When C2Fe2Li5O14P2 [P1] is calculated with HSE06, the computed band gap is 1.14 eV.
We ran HSE06 on GeNa2O5Zr [P2_1/c] and found that its computed band gap is 5.22 eV.
We ran r2SCAN+rVV10 on As2Ba4Sb [I-42d] and found that its computed band gap is 0.00 eV.
When Cs2ThUS6 [Fm-3m] is calculated with r2SCAN+rVV10, the computed band gap is 0.74 eV.